Simulation summary

[DFT-r2SCAN] Gd2S3-type yttrium oxide: net magnetic moment = 0.00 μB per atom
[DFT-r2SCAN] Zr24IrO47 (P1): bulk modulus = 189 GPa
[DFT-HSE06] WSi2N4 (P6_3/mmc): calculated least direct gap = 3.00 eV, calculated band gap with spin-orbit coupling = 2.55 eV
[DFT-r2SCAN] MnFeAl2 (I4/mmm): bulk modulus = 119 GPa
[rev-vdW-DF2] BaSrAs (R-3m): net magnetic moment = 0.00 μB per atom
[DFT-HSE06] K2Si2O5 (P21/c): calculated band gap = 6.09 eV
[r2SCAN+U+rVV10] nickel stannate (R-3): density = 6.77 g/cm³, energy above competing phases = 55 meV/atom
[DFT-r2SCAN] Lu15W8TcO48 (P2): net magnetic moment = 0.00 μB per atom
[DFT-r2SCAN] BaLa12Sn2TcO24 (R-3): bulk modulus = 116 GPa
[DFT-r2SCAN] Cs15AgPd8I16Cl32 (C2), (22-1) surface: surface energy = 0.13 J/m²
[DFT-HSE06] Ca2Fe2O5 (P-3m1): calculated least direct gap = 3.27 eV, density = 3.94 g/cm³, energy above competing phases = 68 meV/atom [observed: Ca2Fe2O5 (Pnma): density 3.98 g/cm³]
[DFT-r2SCAN] YHf2Ir2 (I4/mmm), (001) surface: work function = 3.43 eV
[DD-RSH-CAM] aluminum selenide (Cc): calculated band gap by DD-RSH-CAM = 3.57 eV [observed: band gap 3.1 eV (α, monoclinic)]
[DFT-HSE06] CaZn2MnN16H32Cl8 (P2/m): calculated band gap = 4.80 eV
[DFT-r2SCAN] Fe2TiSi (Fm-3m), C_{i} center: binding energy of one added C atom = -3.77 eV, volume that one added C atom takes up = 11.8 Å³, change of the cell's net moment with one C atom added = 2 μB
[HSEsol] rock-salt calcium oxide: net magnetic moment = 0.00 μB per atom